| formula | symmetry | case | theory | remark | result |
|---|---|---|---|---|---|
| HgZnSSe | P63mc | - | MGGAC | - | hole mass (harmonic mean over directions) 0.347 m_e; median energy of the optical transitions 6.102 eV |
| CdGePAs | I212121 | - | GGA-PBEsol | doubtful: the gap is so narrow that the bands may be inverted | hole mass (harmonic mean over directions) 0.056 m_e |
| C6H4F8N2O6 | P-1 | +0.8% (100) biaxial strain | r²SCAN+D3(BJ) | doubtful | hole mass (harmonic mean over directions) 6.391 m_e |
| CSe2 | Pa-3 | under 3 GPa pressure | rVV10 | - | hole mass (harmonic mean over directions) 0.731 m_e |
| Na2H4InO4Br | P4/nmm | lattice parameters set to Na2H4InO4Cl values | r²SCAN | doubtful: two programs disagree under PBEsol | hole mass (harmonic mean over directions) 1.331 m_e |
| chrysene (C18H12) | - | under 2 GPa pressure | SCAN+rVV10 | - | hole mass (harmonic mean over directions) 1.606 m_e |
| C28H26Pb2 | P-1 | - | HSE06+D3 | doubtful | hole mass (harmonic mean over directions) 5.415 m_e |
| Sn2SeTe | Cm | on the lattice of Pb2SeTe | r²SCAN+rVV10 | - | hole mass (harmonic mean over directions) 0.263 m_e; median energy of the optical transitions 2.607 eV |
| C15H15N3O2 | P-1 | - | PBEsol+D3(BJ) | - | hole mass (harmonic mean over directions) 3.047 m_e |
| MgCuGaTe3 | Cm | - | WC | doubtful | hole mass (harmonic mean over directions) 0.181 m_e |
| ScTaN2O | P4mm | at 10 GPa | r²SCAN | doubtful | hole mass (harmonic mean over directions) 0.517 m_e |
| SO2 | Aea2 | at 1 GPa | r²SCAN+D3(BJ) | - | hole mass (harmonic mean over directions) 1.691 m_e |
| Ba2SiO4 | P21/m | -1.2% (100) biaxial strain | HSE | doubtful: two programs disagree under PBEsol | hole mass (harmonic mean over directions) 4.586 m_e |
| SnGeS2Se2 | Cm | +2% (100) biaxial strain | r²SCAN+D3(BJ) | - | hole mass (harmonic mean over directions) 0.780 m_e; energy relative to the unstrained cell 8.632 meV/atom; mean in-plane stress, positive in tension 2.972 GPa |
| Mg3Hg3S4Se2 | P3m1 | - | GGA-PBEsol | doubtful: the gap is so narrow that the bands may be inverted | hole mass (harmonic mean over directions) 0.238 m_e |
| ZnInGaSe3Te | P1 | - | r²SCAN | - | hole mass (harmonic mean over directions) 0.326 m_e |
| BaLi4Se3 | Cmcm | - | r²SCAN | - | hole mass (harmonic mean over directions) 0.742 m_e |
| RbAg2PS4 | I-42m | - | GGA-PBEsol | - | hole mass (harmonic mean over directions) 0.588 m_e; shear modulus (Hill average) 14.16 GPa; Young's modulus (Hill average) 38.48 GPa; elastic constant C11 75.52 GPa; elastic constant C12 58.25 GPa |
| MgCd2ZnSe4 | P1 | - | GGA-PBEsol | - | hole mass (harmonic mean over directions) 0.299 m_e |
| AgNaMnTe2 | F222 | - | GGA-PBEsol | - | hole mass (harmonic mean over directions) 0.497 m_e; largest spin moment on one atom 3.938 μB |
| Na2SrBe2F8 | R-3m | [11-20]–[1-100] shear strain: +3.6% | r²SCAN+rVV10 | doubtful | hole mass (harmonic mean over directions) 5.147 m_e |
| vacancy-ordered double perovskite Rb2SeBr6 | Fm-3m | under 8 GPa pressure | mTASK | - | hole mass (harmonic mean over directions) 1.270 m_e |
| HfZr3O8 | P1 | +0.75% (001) biaxial strain | GGA-PBEsol | - | hole mass (harmonic mean over directions) 1.833 m_e; energy relative to the unstrained cell 1.452 meV/atom; mean in-plane stress, positive in tension 3.127 GPa |
| BaVAsO6 | P-31c | - | r²SCAN | - | hole mass (harmonic mean over directions) 1.464 m_e; energy relative to the P312 order -0.140 meV/atom |
| AlB4N5 | I-4 | uniaxial [001] strain of +3% | GGA-PBEsol | - | hole mass (harmonic mean over directions) 0.598 m_e; energy relative to the unstrained cell 9.562 meV/atom; uniaxial stress, positive in tension 15.76 GPa |
| SrMg2Sb2O8 | R-3 | - | mBEEF | - | hole mass (harmonic mean over directions) 2.912 m_e |
| Li2CdSiS2Se2 | Cc | -0.75% (001) biaxial strain | GGA-PBEsol | - | hole mass (harmonic mean over directions) 0.835 m_e; energy relative to the unstrained cell 0.679 meV/atom; mean in-plane stress, positive in tension -0.603 GPa |
| Al4B3P7 | Imm2 | - | TASK | - | hole mass (harmonic mean over directions) 0.319 m_e |
| Sn2H2Cl4 | P21/c | under 2 GPa pressure | r²SCAN+rVV10 | - | hole mass (harmonic mean over directions) 1.454 m_e |
| BeZnSnGeP4 | Aem2 | - | r²SCAN | - | hole mass (harmonic mean over directions) 0.239 m_e; energy relative to the I-4 order 31.36 meV/atom |
| CH7P7O4 | Pc | under 1.5 GPa pressure | DFT-LDA | doubtful | hole mass (harmonic mean over directions) 1.286 m_e |
| MgCdZn4Se6 | Cm | - | r²SCAN | - | hole mass (harmonic mean over directions) 0.378 m_e |